Rh2YAs (Pnma, orthorhombic) / r2SCAN+rVV10 / shear modulus 55 GPa / Young's modulus 148 GPa
KCsSi2 (I41/acd, tetragonal) / r2SCAN+rVV10 / shear modulus 7 GPa / Young's modulus 18 GPa
Ti4C3N (Pm-3m) / r²SCAN / shear modulus 210 GPa / Young's modulus 502 GPa
MgY3N (Pm-3m, cubic) / r²SCAN / shear modulus 53 GPa / Young's modulus 129 GPa
NiCsGe2Te6 (P312, trigonal) / r2SCAN+rVV10 / shear modulus 10 GPa / Young's modulus 26 GPa
silicon(IV) selenide (Pna21, orthorhombic) / r²SCAN / shear modulus 19 GPa / Young's modulus 44 GPa
MgZr2N3 (Pnma) / r²SCAN / shear modulus 168 GPa / Young's modulus 404 GPa
osmium(III) iodide (P63/mcm, hexagonal) / r2SCAN+D3 / shear modulus 8 GPa / Young's modulus 22 GPa
PdBi8O8Br12 (C2/m, monoclinic) / r2SCAN+rVV10 / shear modulus 23 GPa / Young's modulus 58 GPa
Ba3FeSi2O8 (C2/m) / r²SCAN / shear modulus 47 GPa / Young's modulus 121 GPa
Zn2Zr3Mg2 (I4/mmm, tetragonal) / r²SCAN / shear modulus 38 GPa / Young's modulus 98 GPa
Nb2KrF12 (P-1, triclinic) / r2SCAN+rVV10 / shear modulus 8 GPa / Young's modulus 21 GPa
ZnTl3Cl5 (I4/mcm, tetragonal) / r2SCAN+rVV10 / shear modulus 11 GPa / Young's modulus 29 GPa
Ga2W3Si4 (I4/mmm, tetragonal) / r2SCAN+rVV10 / shear modulus 126 GPa / Young's modulus 315 GPa
PtRe2W6C7 (P-6m2, hexagonal) / r²SCAN / shear modulus 251 GPa / Young's modulus 620 GPa
AlInSe2 (C2/c, monoclinic) / r²SCAN / shear modulus 7 GPa / Young's modulus 18 GPa
RuMg2Y2 (I4/mmm, tetragonal) / r²SCAN / shear modulus 31 GPa / Young's modulus 79 GPa
WTiO5 (P4/n, tetragonal) / r2SCAN+U+rVV10 / shear modulus 45 GPa / Young's modulus 101 GPa
Cu3AgI4 (Pmn21, orthorhombic) / r²SCAN / shear modulus 12 GPa / Young's modulus 32 GPa
CoRb3Se3 (Cmce, orthorhombic) / r2SCAN+rVV10 / shear modulus 7 GPa / Young's modulus 18 GPa
CaGeAs (Cmcm, orthorhombic) / r2SCAN+rVV10 / shear modulus 28 GPa / Young's modulus 70 GPa
Zr26N27 (Fm-3m, cubic) / DFT-LDA / shear modulus 168 GPa / Young's modulus 418 GPa
Zr2GeSiTe2 (P-4m2, tetragonal) / GGA-PBEsol / shear modulus 50 GPa / Young's modulus 121 GPa
PtCaTeO6 (P312, trigonal) / r2SCAN+rVV10 / shear modulus 57 GPa / Young's modulus 148 GPa